Relaxed structures from a DFT study of SiH4 adsorbed on Ir(211) precovered with 1.6 hfac per nm²

They can include metastable forms and reference structures, such as a clean host or a free molecule. Learned potentials proposed many of the starting structures, and made any amorphous part.

A slab (C15F18H7Ir120O6Si), relaxed in rev-vdW-DF2 with the first 60 atoms held:
167
Lattice="13.643 0 0 -2.7286 13.3674 0 0 0 27.5" pbc="T T F"
Ir 6.822 0 6
Ir -0.273 1.337 6
Ir 6.276 2.674 6
Ir -0.819 4.01 6
Ir 5.73 5.347 6
Ir -1.364 6.684 6
Ir 5.184 8.02 6
Ir -1.91 9.357 6
Ir 4.639 10.694 6
Ir -2.456 12.031 6
Ir 2.183 0.446 6.788
Ir 8.732 1.782 6.788
Ir 1.637 3.119 6.788
Ir 8.186 4.456 6.788
Ir 1.091 5.792 6.788
Ir 7.64 7.129 6.788
Ir 0.546 8.466 6.788
Ir 7.094 9.803 6.788
Ir 0 11.139 6.788
Ir 6.549 12.476 6.788
Ir 11.187 0.891 7.575
Ir 4.093 2.228 7.575
Ir 10.642 3.565 7.575
Ir 3.547 4.901 7.575
Ir 10.096 6.238 7.575
Ir 3.002 7.575 7.575
Ir 9.55 8.912 7.575
Ir 2.456 10.248 7.575
Ir 9.004 11.585 7.575
Ir 1.91 12.922 7.575
Ir 0 0 8.363
Ir 6.549 1.337 8.363
Ir -0.546 2.674 8.363
Ir 6.003 4.01 8.363
Ir -1.091 5.347 8.363
Ir 5.457 6.684 8.363
Ir -1.637 8.02 8.363
Ir 4.912 9.357 8.363
Ir -2.183 10.694 8.363
Ir 4.366 12.031 8.363
Ir 9.004 0.446 9.151
Ir 1.91 1.782 9.151
Ir 8.459 3.119 9.151
Ir 1.364 4.456 9.151
Ir 7.913 5.792 9.151
Ir 0.819 7.129 9.151
Ir 7.367 8.466 9.151
Ir 0.273 9.803 9.151
Ir 6.822 11.139 9.151
Ir -0.273 12.476 9.151
Ir 4.366 0.891 9.938
Ir 10.914 2.228 9.938
Ir 3.82 3.565 9.938
Ir 10.369 4.901 9.938
Ir 3.274 6.238 9.938
Ir 9.823 7.575 9.938
Ir 2.729 8.912 9.938
Ir 9.277 10.248 9.938
Ir 2.183 11.585 9.938
Ir 8.732 12.922 9.938
Ir 6.79 0.001 10.719
Ir 13.344 1.334 10.715
Ir 6.249 2.67 10.714
Ir 12.791 4.002 10.721
Ir 5.697 5.34 10.719
Ir 12.25 6.679 10.718
Ir 5.16 8.013 10.716
Ir 11.706 9.349 10.714
Ir 4.614 10.688 10.712
Ir 11.15 12.021 10.714
Ir 7.076 9.8 11.449
Ir 2.15 0.432 11.459
Ir 8.712 1.781 11.457
Ir 1.609 3.117 11.454
Ir 8.155 4.451 11.454
Ir 1.05 5.785 11.465
Ir 7.613 7.125 11.455
Ir 0.524 8.457 11.454
Ir -0.033 11.13 11.453
Ir 6.518 12.471 11.458
Ir 11.199 0.897 12.282
Ir 4.097 2.233 12.259
Ir 10.64 3.563 12.334
Ir 3.541 4.939 12.301
Ir 10.096 6.237 12.273
Ir 3.005 7.579 12.299
Ir 9.548 8.909 12.288
Ir 2.464 10.243 12.261
Ir 9.012 11.582 12.336
Ir 1.931 12.895 12.294
Ir 6.557 1.343 13.143
Ir -0.541 2.667 13.12
Ir 5.988 4.008 13.134
Ir 12.536 5.335 13.131
Ir 5.471 6.696 13.146
Ir -1.619 8.027 13.115
Ir 4.915 9.36 13.107
Ir -2.172 10.704 13.12
Ir 4.373 12.03 13.116
Ir -2.725 13.361 13.084
Ir 8.972 0.432 13.744
Ir 1.887 1.776 13.772
Ir 8.416 3.144 13.775
Ir 1.342 4.442 13.782
Ir 7.862 5.773 13.761
Ir 0.776 7.101 13.769
Ir 7.327 8.47 13.766
Ir 0.231 9.806 13.765
Ir 6.822 11.133 13.769
Ir -0.255 12.47 13.786
Ir 4.267 0.904 14.502
Ir 3.725 3.517 14.501
Ir 2.658 8.903 14.55
Ir 10.82 2.225 14.608
Ir 10.284 4.897 14.573
Ir 3.209 6.21 14.556
Ir 9.777 7.565 14.563
Ir 9.215 10.21 14.552
Ir 2.104 11.574 14.579
Ir 8.654 12.889 14.625
O 13.001 0.098 16.021
C 10.722 7.857 16.425
C 3.184 9.794 16.387
O 2.784 11.089 16.405
O 7.635 13.297 16.358
C 10.383 1.268 16.5
O 10.198 5.481 16.502
C 9.728 6.752 16.523
H 11.752 7.483 16.519
O 9.833 10.113 16.52
C 12.848 1.195 16.608
C 11.66 2.007 16.58
O 2.942 6.451 16.602
C 2.139 8.746 16.601
F 5.445 10.541 16.587
F 5.08 8.392 16.81
F 8.034 1.332 16.879
H 1.194 9.192 16.935
F 7.498 6.05 16.974
C 10.543 9.191 16.99
C 4.565 9.624 17.031
H 11.681 2.946 17.14
F 0.686 2.942 17.244
C 2.367 7.423 17.155
F 1.458 0.899 17.359
C 9.22 1.736 17.383
C 8.482 6.87 17.402
F 7.995 8.133 17.432
C 0.367 1.656 17.516
F 9.187 3.076 17.521
F -0.976 9.838 17.788
C 11.394 9.576 18.213
F 0.358 6.963 18.294
H 12.209 4.72 18.412
F 4.456 9.782 18.375
C 1.701 7.111 18.508
F 9.347 1.196 18.619
F 8.782 6.519 18.675
F -0.023 1.588 18.812
F 10.929 10.664 18.831
F 2.164 5.985 19.056
F 11.457 8.559 19.094
F 1.863 8.126 19.379
Si 11.922 4.629 19.873
H 11.065 3.436 20.125
H 11.217 5.864 20.31
H -0.435 4.49 20.611

A slab (C15F18H7Ir120O6Si), relaxed in rev-vdW-DF2 with the first 60 atoms held:
167
Lattice="13.643 0 0 -2.7286 13.3674 0 0 0 27.5" pbc="T T F"
Ir 6.822 0 6
Ir -0.273 1.337 6
Ir 6.276 2.674 6
Ir -0.819 4.01 6
Ir 5.73 5.347 6
Ir -1.364 6.684 6
Ir 5.184 8.02 6
Ir -1.91 9.357 6
Ir 4.639 10.694 6
Ir -2.456 12.031 6
Ir 2.183 0.446 6.788
Ir 8.732 1.782 6.788
Ir 1.637 3.119 6.788
Ir 8.186 4.456 6.788
Ir 1.091 5.792 6.788
Ir 7.64 7.129 6.788
Ir 0.546 8.466 6.788
Ir 7.094 9.803 6.788
Ir 0 11.139 6.788
Ir 6.549 12.476 6.788
Ir 11.187 0.891 7.575
Ir 4.093 2.228 7.575
Ir 10.642 3.565 7.575
Ir 3.547 4.901 7.575
Ir 10.096 6.238 7.575
Ir 3.002 7.575 7.575
Ir 9.55 8.912 7.575
Ir 2.456 10.248 7.575
Ir 9.004 11.585 7.575
Ir 1.91 12.922 7.575
Ir 0 0 8.363
Ir 6.549 1.337 8.363
Ir -0.546 2.674 8.363
Ir 6.003 4.01 8.363
Ir -1.091 5.347 8.363
Ir 5.457 6.684 8.363
Ir -1.637 8.02 8.363
Ir 4.912 9.357 8.363
Ir -2.183 10.694 8.363
Ir 4.366 12.031 8.363
Ir 9.004 0.446 9.151
Ir 1.91 1.782 9.151
Ir 8.459 3.119 9.151
Ir 1.364 4.456 9.151
Ir 7.913 5.792 9.151
Ir 0.819 7.129 9.151
Ir 7.367 8.466 9.151
Ir 0.273 9.803 9.151
Ir 6.822 11.139 9.151
Ir -0.273 12.476 9.151
Ir 4.366 0.891 9.938
Ir 10.914 2.228 9.938
Ir 3.82 3.565 9.938
Ir 10.369 4.901 9.938
Ir 3.274 6.238 9.938
Ir 9.823 7.575 9.938
Ir 2.729 8.912 9.938
Ir 9.277 10.248 9.938
Ir 2.183 11.585 9.938
Ir 8.732 12.922 9.938
Ir 6.79 0.001 10.718
Ir 13.343 1.332 10.719
Ir 6.248 2.668 10.718
Ir 12.792 4.004 10.718
Ir 5.699 5.339 10.72
Ir 12.25 6.676 10.717
Ir 5.161 8.012 10.717
Ir 11.707 9.349 10.714
Ir 4.614 10.688 10.712
Ir 11.151 12.024 10.714
Ir 7.077 9.798 11.445
Ir 2.147 0.434 11.463
Ir 8.709 1.783 11.457
Ir 1.605 3.114 11.459
Ir 8.155 4.45 11.455
Ir 1.058 5.789 11.457
Ir 7.617 7.119 11.453
Ir 0.526 8.458 11.451
Ir -0.037 11.128 11.455
Ir 6.516 12.47 11.465
Ir 11.192 0.907 12.289
Ir 4.093 2.233 12.263
Ir 10.636 3.569 12.336
Ir 3.545 4.937 12.3
Ir 10.102 6.233 12.303
Ir 3.008 7.582 12.303
Ir 9.555 8.913 12.266
Ir 2.463 10.245 12.264
Ir 9.017 11.584 12.322
Ir 1.925 12.896 12.296
Ir 6.554 1.335 13.149
Ir -0.541 2.678 13.113
Ir 5.989 4.005 13.137
Ir -1.09 5.345 13.124
Ir 5.471 6.695 13.142
Ir -1.619 8.026 13.121
Ir 4.925 9.373 13.112
Ir -2.178 10.701 13.115
Ir 4.368 12.028 13.11
Ir 10.91 13.363 13.119
Ir 8.96 0.438 13.762
Ir 1.881 1.775 13.783
Ir 8.409 3.12 13.778
Ir 1.347 4.446 13.777
Ir 7.861 5.764 13.766
Ir 0.776 7.104 13.766
Ir 7.32 8.468 13.756
Ir 0.236 9.803 13.761
Ir 6.839 11.133 13.775
Ir -0.263 12.472 13.786
Ir 4.263 0.901 14.505
Ir 3.724 3.518 14.502
Ir 10.843 2.22 14.612
Ir 10.292 4.896 14.552
Ir 3.21 6.212 14.554
Ir 9.748 7.567 14.551
Ir 2.669 8.902 14.56
Ir 9.195 10.21 14.568
Ir 2.094 11.571 14.58
Ir 8.677 12.912 14.557
O 0.082 1.195 16.429
C 10.26 8.464 16.391
C 3.186 9.818 16.397
O 9.86 9.757 16.41
O 2.74 11.099 16.419
F 5.418 10.652 16.51
O 8.382 13.304 16.483
C 10.684 1.215 16.56
C 11.598 2.341 16.624
O 10.077 5.15 16.603
O 3.036 6.45 16.608
C 9.216 7.412 16.601
C 2.195 8.726 16.616
F -1.151 9.267 16.64
C 13.062 2.163 16.748
F 8.435 0.45 16.8
F -0.17 4.539 16.772
F -1.443 7.1 16.757
F 5.15 8.498 16.814
H 8.266 7.85 16.937
C 11.638 8.297 17.038
H 1.231 9.12 16.963
C 4.587 9.719 17.01
H 11.203 3.235 17.116
C 9.489 6.106 17.173
C 2.518 7.427 17.2
C 9.35 1.307 17.311
F 8.817 2.549 17.286
F 1.458 3.241 17.444
C 0.127 3.382 17.425
H 7.674 10.861 18.023
F 4.514 9.916 18.348
F 7.65 5.303 18.409
F 11.531 8.386 18.386
F 9.54 0.968 18.609
C 8.912 5.779 18.563
H 9.829 11.876 18.584
F -0.31 3.513 18.702
F 0.765 6.826 18.663
C 2.081 7.159 18.656
Si 8.677 11.088 19.1
F 9.646 4.85 19.192
F 2.777 6.156 19.204
F 8.849 6.88 19.335
F 2.232 8.264 19.412
H 9.159 9.768 19.602
H 8.028 11.823 20.223

A slab (C15F18H7Ir120O6Si), relaxed in rev-vdW-DF2 with the first 60 atoms held:
167
Lattice="13.643 0 0 -2.7286 13.3674 0 0 0 27.5" pbc="T T F"
Ir 6.822 0 6
Ir -0.273 1.337 6
Ir 6.276 2.674 6
Ir -0.819 4.01 6
Ir 5.73 5.347 6
Ir -1.364 6.684 6
Ir 5.184 8.02 6
Ir -1.91 9.357 6
Ir 4.639 10.694 6
Ir -2.456 12.031 6
Ir 2.183 0.446 6.788
Ir 8.732 1.782 6.788
Ir 1.637 3.119 6.788
Ir 8.186 4.456 6.788
Ir 1.091 5.792 6.788
Ir 7.64 7.129 6.788
Ir 0.546 8.466 6.788
Ir 7.094 9.803 6.788
Ir 0 11.139 6.788
Ir 6.549 12.476 6.788
Ir 11.187 0.891 7.575
Ir 4.093 2.228 7.575
Ir 10.642 3.565 7.575
Ir 3.547 4.901 7.575
Ir 10.096 6.238 7.575
Ir 3.002 7.575 7.575
Ir 9.55 8.912 7.575
Ir 2.456 10.248 7.575
Ir 9.004 11.585 7.575
Ir 1.91 12.922 7.575
Ir 0 0 8.363
Ir 6.549 1.337 8.363
Ir -0.546 2.674 8.363
Ir 6.003 4.01 8.363
Ir -1.091 5.347 8.363
Ir 5.457 6.684 8.363
Ir -1.637 8.02 8.363
Ir 4.912 9.357 8.363
Ir -2.183 10.694 8.363
Ir 4.366 12.031 8.363
Ir 9.004 0.446 9.151
Ir 1.91 1.782 9.151
Ir 8.459 3.119 9.151
Ir 1.364 4.456 9.151
Ir 7.913 5.792 9.151
Ir 0.819 7.129 9.151
Ir 7.367 8.466 9.151
Ir 0.273 9.803 9.151
Ir 6.822 11.139 9.151
Ir -0.273 12.476 9.151
Ir 4.366 0.891 9.938
Ir 10.914 2.228 9.938
Ir 3.82 3.565 9.938
Ir 10.369 4.901 9.938
Ir 3.274 6.238 9.938
Ir 9.823 7.575 9.938
Ir 2.729 8.912 9.938
Ir 9.277 10.248 9.938
Ir 2.183 11.585 9.938
Ir 8.732 12.922 9.938
Ir 6.79 0.002 10.718
Ir 13.344 1.334 10.715
Ir 6.249 2.67 10.714
Ir 12.79 4.002 10.722
Ir 5.697 5.34 10.719
Ir 12.25 6.678 10.719
Ir 5.159 8.012 10.716
Ir 11.707 9.349 10.713
Ir 4.613 10.687 10.711
Ir 11.15 12.021 10.714
Ir 7.074 9.8 11.448
Ir 2.15 0.433 11.458
Ir 8.712 1.782 11.458
Ir 1.609 3.118 11.455
Ir 8.156 4.451 11.454
Ir 1.05 5.786 11.467
Ir 7.613 7.124 11.454
Ir 0.524 8.456 11.456
Ir -0.032 11.129 11.455
Ir 6.517 12.472 11.457
Ir 11.198 0.897 12.281
Ir 4.098 2.234 12.259
Ir 10.641 3.564 12.337
Ir 3.541 4.938 12.3
Ir 10.097 6.237 12.274
Ir 3.002 7.582 12.303
Ir 9.549 8.909 12.285
Ir 2.464 10.242 12.265
Ir 9.014 11.581 12.333
Ir 1.93 12.895 12.294
Ir 6.556 1.343 13.144
Ir -0.541 2.666 13.12
Ir 5.989 4.008 13.134
Ir 12.537 5.335 13.133
Ir 5.473 6.696 13.142
Ir -1.618 8.026 13.116
Ir 4.915 9.36 13.104
Ir -2.168 10.701 13.12
Ir 4.372 12.03 13.113
Ir -2.724 13.36 13.083
Ir 8.972 0.432 13.743
Ir 1.887 1.776 13.772
Ir 8.417 3.144 13.776
Ir 1.343 4.441 13.784
Ir 7.863 5.773 13.761
Ir 0.777 7.104 13.776
Ir 7.329 8.469 13.764
Ir 0.236 9.8 13.769
Ir 6.822 11.133 13.764
Ir -0.257 12.471 13.785
Ir 4.266 0.903 14.502
Ir 3.725 3.517 14.499
Ir 9.21 10.209 14.545
Ir 10.822 2.224 14.609
Ir 10.283 4.899 14.578
Ir 3.215 6.211 14.551
Ir 9.778 7.567 14.562
Ir 2.673 8.9 14.572
Ir 2.096 11.571 14.578
Ir 8.653 12.886 14.619
O 12.994 0.074 16.014
C 10.723 7.869 16.429
C 3.2 9.84 16.397
F 5.435 10.695 16.446
O 2.723 11.111 16.423
O 7.627 13.29 16.351
C 10.383 1.261 16.495
O 10.19 5.497 16.51
C 9.721 6.769 16.523
H 11.748 7.487 16.517
O 9.832 10.125 16.505
C 12.846 1.168 16.609
C 11.666 1.99 16.577
O 3.111 6.454 16.596
C 2.245 8.719 16.64
F 5.169 8.554 16.836
F 8.037 1.317 16.893
F 7.476 6.092 16.942
H 1.276 9.085 17.002
C 10.559 9.214 16.972
C 4.611 9.777 16.991
H 11.689 2.923 17.145
C 2.624 7.427 17.219
F 1.459 0.862 17.345
F 0.666 2.901 17.323
C 9.225 1.733 17.383
C 8.468 6.894 17.391
F 7.998 8.162 17.428
C 0.36 1.599 17.537
F 9.185 3.073 17.507
H -0.579 5.563 17.745
F -1 9.125 18.119
C 11.38 9.621 18.212
F 4.551 10.038 18.318
F -2.182 10.949 18.343
F 9.365 1.207 18.624
F 8.742 6.523 18.663
C 2.406 7.172 18.726
F -0.028 1.47 18.827
H 11.587 4.055 18.958
F 2.303 5.863 18.992
Si 12.386 5.308 19.053
F 1.282 7.791 19.155
F 10.815 9.108 19.327
H 11.486 6.448 19.369
F 3.448 7.666 19.429
H -0.233 5.158 20.122

A slab (C15F18H7Ir120O6Si), relaxed in rev-vdW-DF2 with the first 60 atoms held:
167
Lattice="13.643 0 0 -2.7286 13.3674 0 0 0 27.5" pbc="T T F"
Ir 6.822 0 6
Ir -0.273 1.337 6
Ir 6.276 2.674 6
Ir -0.819 4.01 6
Ir 5.73 5.347 6
Ir -1.364 6.684 6
Ir 5.184 8.02 6
Ir -1.91 9.357 6
Ir 4.639 10.694 6
Ir -2.456 12.031 6
Ir 2.183 0.446 6.788
Ir 8.732 1.782 6.788
Ir 1.637 3.119 6.788
Ir 8.186 4.456 6.788
Ir 1.091 5.792 6.788
Ir 7.64 7.129 6.788
Ir 0.546 8.466 6.788
Ir 7.094 9.803 6.788
Ir 0 11.139 6.788
Ir 6.549 12.476 6.788
Ir 11.187 0.891 7.575
Ir 4.093 2.228 7.575
Ir 10.642 3.565 7.575
Ir 3.547 4.901 7.575
Ir 10.096 6.238 7.575
Ir 3.002 7.575 7.575
Ir 9.55 8.912 7.575
Ir 2.456 10.248 7.575
Ir 9.004 11.585 7.575
Ir 1.91 12.922 7.575
Ir 0 0 8.363
Ir 6.549 1.337 8.363
Ir -0.546 2.674 8.363
Ir 6.003 4.01 8.363
Ir -1.091 5.347 8.363
Ir 5.457 6.684 8.363
Ir -1.637 8.02 8.363
Ir 4.912 9.357 8.363
Ir -2.183 10.694 8.363
Ir 4.366 12.031 8.363
Ir 9.004 0.446 9.151
Ir 1.91 1.782 9.151
Ir 8.459 3.119 9.151
Ir 1.364 4.456 9.151
Ir 7.913 5.792 9.151
Ir 0.819 7.129 9.151
Ir 7.367 8.466 9.151
Ir 0.273 9.803 9.151
Ir 6.822 11.139 9.151
Ir -0.273 12.476 9.151
Ir 4.366 0.891 9.938
Ir 10.914 2.228 9.938
Ir 3.82 3.565 9.938
Ir 10.369 4.901 9.938
Ir 3.274 6.238 9.938
Ir 9.823 7.575 9.938
Ir 2.729 8.912 9.938
Ir 9.277 10.248 9.938
Ir 2.183 11.585 9.938
Ir 8.732 12.922 9.938
Ir 6.79 0 10.719
Ir 13.344 1.336 10.715
Ir 6.249 2.669 10.713
Ir 12.79 4.002 10.723
Ir 5.699 5.337 10.717
Ir 12.248 6.68 10.72
Ir 5.16 8.014 10.712
Ir 11.704 9.35 10.717
Ir 4.613 10.691 10.71
Ir 11.151 12.021 10.713
Ir 7.073 9.798 11.449
Ir 2.149 0.434 11.459
Ir 8.712 1.78 11.457
Ir 1.612 3.117 11.456
Ir 8.159 4.451 11.457
Ir 1.049 5.786 11.465
Ir 7.607 7.121 11.46
Ir 0.519 8.462 11.457
Ir -0.032 11.131 11.455
Ir 6.524 12.473 11.456
Ir 11.203 0.896 12.281
Ir 4.098 2.23 12.26
Ir 10.644 3.561 12.339
Ir 3.547 4.933 12.295
Ir 10.098 6.24 12.28
Ir 2.997 7.579 12.261
Ir 9.547 8.905 12.292
Ir 2.46 10.242 12.279
Ir 9.014 11.579 12.331
Ir 1.926 12.889 12.298
Ir 6.556 1.344 13.143
Ir -0.532 2.674 13.123
Ir 5.99 4.003 13.131
Ir 12.539 5.336 13.133
Ir 5.451 6.684 13.144
Ir -1.616 8.029 13.126
Ir 4.914 9.358 13.091
Ir -2.17 10.698 13.125
Ir 4.382 12.033 13.113
Ir -2.722 13.363 13.084
Ir 8.976 0.435 13.743
Ir 1.892 1.773 13.774
Ir 8.421 3.137 13.777
Ir 1.361 4.464 13.786
Ir 7.859 5.773 13.76
Ir 0.779 7.108 13.767
Ir 7.319 8.467 13.766
Ir 0.25 9.81 13.776
Ir 6.813 11.129 13.765
Ir -0.276 12.47 13.784
Ir 4.267 0.898 14.501
Ir 3.728 3.518 14.504
Ir 9.205 10.208 14.542
Ir 10.837 2.225 14.615
Ir 10.285 4.9 14.575
Ir 3.206 6.212 14.585
Ir 9.754 7.57 14.578
Ir 2.694 8.893 14.55
Ir 2.135 11.582 14.558
Ir 8.645 12.88 14.614
O 12.976 0.004 16.006
O 7.61 13.297 16.344
H 4.764 8.723 16.402
C 3.757 9.161 16.351
C 10.404 1.265 16.5
O 10.152 5.472 16.509
C 9.62 6.718 16.53
O 3.091 6.823 16.504
C 10.537 7.882 16.511
C 2.699 8.123 16.515
O 2.979 11.463 16.455
C 12.861 1.095 16.614
C 11.711 1.959 16.573
H 11.589 7.591 16.646
O 9.599 10.112 16.561
F 7.392 5.896 16.783
F 8.065 1.415 16.916
C 3.708 10.525 16.861
H 11.763 2.888 17.145
F 0.447 7.589 17.051
C 10.221 9.182 17.119
F 0.813 2.715 17.304
H -0.706 5.091 17.263
C 8.304 6.745 17.311
F 7.747 7.985 17.338
F 1.415 0.617 17.425
C 9.275 1.754 17.414
C 1.509 8.34 17.444
F 5.986 10.78 17.438
F 1.109 9.631 17.479
C 0.383 1.457 17.56
F 9.299 3.087 17.594
C 4.734 10.886 17.956
F 4.564 12.124 18.421
C 10.742 9.492 18.537
F 9.395 1.17 18.631
F 8.514 6.364 18.589
F -1.553 9.365 18.559
Si -0.945 5.2 18.731
F 1.817 7.972 18.707
F -0.046 1.414 18.843
F 10.425 10.732 18.922
H 11.926 6.437 19.025
F 4.637 10.012 18.984
H 11.912 4.016 19.182
H 0.361 5.235 19.446
F 10.224 8.615 19.424
